First-principles data

Q: What does r²SCAN+rVV10 give for Fm-3m Pt(111) on Pnna BiTaO4(010)?
A: The shortest nearest-neighbor distance across the interface is 2.71 angstrom and the interface dipole (ID) is 1.42 eV.